Simulation summary

We ran r²SCAN on the (1 1 2) face of Zn2SeS [P-4m2] and found that its E_surf is 0.47 J/m^2. When the (1 1 2) face of Fe5Al2B (iron aluminum boride) [I4/mcm] is calculated with r²SCAN, the E_surf is 1.82 J/m^2. We ran r2SCAN+rVV10 on the (010) surface of BiTiNbO6 [Pna21] and found that its E_surf is 0.97 J/m^2. When the (1 1 1) face of pyrochlore La2Hf2O7 [Fd-3m] is calculated with r²SCAN (remark: may be polar), the E_surf is 1.57 J/m^2. When the (116) surface of TiCo4Ga3 [I4/mmm] is calculated with r²SCAN, the E_surf is 2.19 J/m^2. We ran r²SCAN on the (1 1 0) face of SrPtSi (strontium platinum silicide) [P2_13] and found that its E_surf is 1.10 J/m^2. We ran r²SCAN on the (01-11) face of Hf3MoZn2 intermetallic [P-3m1] and found that its E_surf is 2.21 J/m^2. When the (0 1 1) face of KLi2As (potassium lithium arsenide) [Pmmn] is calculated with r2SCAN+rVV10, the E_surf is 0.46 J/m^2. When the (1 0 0) face of K2PdF4 (potassium palladium fluoride) [C2/m] is calculated with r2SCAN+rVV10, the E_surf is 0.34 J/m^2. When the (210) surface of TaNb2B2 [P4/mbm] is calculated with r²SCAN, the E_surf is 3.45 J/m^2. We ran r²SCAN on the (110) surface of Cu2BeGeS4 [I-42m] and found that its E_surf is 0.65 J/m^2. When the (10-13) face of HfZr7 intermetallic [P-6m2] is calculated with r²SCAN, the E_surf is 1.92 J/m^2. We ran r²SCAN on the (010) surface of LaGe [Cmcm] and found that its E_surf is 0.72 J/m^2. When the (001) surface of Ca2Co4Ge3P [P4mm] is calculated with r2SCAN+rVV10, the E_surf is 1.37 J/m^2. We ran r2SCAN+rVV10 on the (100) surface of MgCd3S4 [Pmn21] and found that its E_surf is 0.60 J/m^2. When the (0 0 1) face of Cs2Li2GeO4 [P-1] is calculated with r²SCAN, the E_surf is 0.32 J/m^2. We ran r2SCAN+rVV10 on the (2 2 1) face of Hg2Cd2ZnSe5 (mercury cadmium zinc selenide) [C2] and found that its E_surf is 0.42 J/m^2. When the (1 0 1) face of fresnoite-type K2V3O8 is calculated with r²SCAN (remark: may be polar), the E_surf is 0.65 J/m^2. When the (0 0 1) face of AgOF [P2_1/c] is calculated with r²SCAN (remark: may be polar), the E_surf is 0.34 J/m^2. When the (1 0 1) face of CaNb3O6 (calcium niobium oxide) [Immm] is calculated with r²SCAN, the E_surf is 0.67 J/m^2. We ran r²SCAN on the (11-20) surface of wurtzite AlN [P63mc] and found that its E_surf is 2.51 J/m^2. We ran r²SCAN on the (0 2 1) face of Cu2MnTe3 (copper manganese telluride) [Fdd2] and found that its E_surf is 0.25 J/m^2. When the (201) surface of Rb5Sb2As2 [C2/m] is calculated with r²SCAN, the E_surf is 0.24 J/m^2. When the (0 1 0) face of ZrSiTe4 [Cmc2_1] is calculated with r2SCAN+rVV10, the E_surf is 0.19 J/m^2.